HSE06 + spin-orbit coupling run on Li3N [P6/mmm], holes finished: 300 K Seebeck coefficient when doped to 1e+18 carriers per cubic centimeter = 618 μV K⁻¹, 300 K Seebeck coefficient when doped to 1e+19 carriers per cubic centimeter = 421 μV K⁻¹, 300 K Seebeck coefficient when doped to 1e+20 carriers per cubic centimeter = 230 μV K⁻¹, 300 K Seebeck coefficient when doped to 1e+21 carriers per cubic centimeter = 82 μV K⁻¹
r2SCAN + spin-orbit coupling run on hexagonal BiPO4 [P3121], electrons finished: 300 K Seebeck coefficient when doped to 1e+18 carriers per cubic centimeter = -644 μV K⁻¹, 300 K Seebeck coefficient when doped to 1e+19 carriers per cubic centimeter = -446 μV K⁻¹, 300 K Seebeck coefficient when doped to 1e+20 carriers per cubic centimeter = -250 μV K⁻¹, 300 K Seebeck coefficient when doped to 1e+21 carriers per cubic centimeter = -72 μV K⁻¹